Simulation summary

HSE06 hybrid DFT gives Ti on Ga's site next to Zn on Ga's site in β-Ga2O3 in C2/m (charge +1, spin 1/2, on the Ga site with 4 O at a mean 1.84 Å and the Ga site with 6 O at a mean 2.00 Å, about C1 symmetry, nucleus: Ga with 4 O at 1.82 to 1.87 Å, 3.24 Å from the atom with the most spin) (remark: the sign means little, as η is near 1) a ⁶⁹Ga quadrupolar coupling constant C_Q of 18.6 MHz and a η of 0.94.
r2SCAN on HSE06 geometries gives Rh on the Ga site (RhGa) in gallium(III) nitride (GaN) (charge +1, spin 1/2, about C1 symmetry, nucleus: Ga with 4 N at 1.93 to 1.98 Å, 3.25 Å from the atom with the most spin) a ⁶⁹Ga quadrupolar coupling constant C_Q of 12.2 MHz and a net unpaired spin inside the atomic Voronoi polyhedron of 0.008 electrons.